According to PBEsol, TiAlMo5 (space group Fmm2) (at 3 GPa) has a computed band-gap energy of 0.0 eV.